Q: What does DFT (PBEsol) give for Nb2MoAlC2 (P63mc)?
A: The cell volume per atom is 12.8 Å³/atom.